Simulation summary

According to TPSS, Ni7Pd2Fe2Mn [Pmm2] has a net magnetic moment μ of 1.25 μB per atom.

According to HSE06@PBE, InHF2 [P4/mmm] (under biaxial strain of +1.5% in the (001) plane) has a calculated band gap of 2.17 eV.